crystal; case; functional; r(Ge–Br) (newly formed bond, product) [Å]; r(Ge–H) (newly formed bond, product) [Å]
hydrogen-passivated Ge(100)-2×1 surface with one hydrogen atom on each dimer atom; etch step (*Ge)2(*GeH)GeBr + HBr(g) → (*Ge)(*GeH)GeBr2 + *GeH (HBr breaking the Ge-Ge back bond), 1.28 nm² surface cell; r2SCAN+rVV10; 2.36; 1.54